Simulation summary

r2SCAN meta-GGA predicts that CsRb3Ir4Ta4O24 [C2] has a volume of 15.3 Å³/atom. r2SCAN with the gap of HSE06, with independent particles gives LaB3O6 [P21] a highest principal long-wave refractive index of 1.81 and an energy of the single oscillator that stands for its dispersion of 13.9 eV. r2SCAN+rVV10 gives Po2Te3(10-11) [P3121] (remark: may be polar) a surface energy of 0.33 J/m2. r2SCANh predicts that AcPSe3 [P21/m] has a calculated band gap of 2.01 eV. r2SCAN+U gives LiNbO3-type FeScO3 (remark: without LO-TO splitting) a highest zone-center phonon frequency of 649 cm-1. r2SCAN meta-GGA gives Ta3N2 [R-3c] a net magnetic moment of 0.00 μB/atom. Boltzmann equation in r2SCAN+U predicts that CuRhO2 [P63/mmc] (temperature: 300, grain: 50) has a mean lattice thermal conductivity at 300 K by the Boltzmann equation in r2SCAN+U of 74.02 W/(m K), a lattice thermal conductivity in its worst direction at 300 K by the Boltzmann equation in r2SCAN+U of 71.13 W/(m K), a ratio of the best direction's lattice thermal conductivity to the worst's at 300 K by the Boltzmann equation in r2SCAN+U of 1.06, a mean width of the phonons, as a share of their frequency, at 300 K by the Boltzmann equation in r2SCAN+U of 0.70 %, a share of the lattice thermal conductivity that is tunnelling between modes at 300 K by the Boltzmann equation in r2SCAN+U of 0.16 % and a mean lattice thermal conductivity in r2SCAN+U at 300 K in grains of 50 nm of 24.1 W/(m K). full matrix elements in PBEsol, on HSE06's bands gives HgBeTe2 [I-42d] (carriers: holes) a hole mobility from full matrix elements of 130 cm²/(V s).